Calculated properties

V_O near the a-HfO2/a-InGa3Zn2O8 interface, site with 1 Ga, 1 Hf and 1 Zn neighbors in amorphous InGa3Zn2O8, 0.7 Å away from interface 2 / HSE06 (remark: one site in one model; a metastable level; the glass itself may hold the carrier; this method missed its lab check; includes rebonding) / vertical level above valence band of amorphous InGa3Zn2O8 (charge 0 to +1): 1.18 eV / relaxation energy after the vertical transition (charge 0 to +1): 1.43 eV / mass-weighted displacement ΔQ between the charge states (+1/0): 6.8 amu^½ Å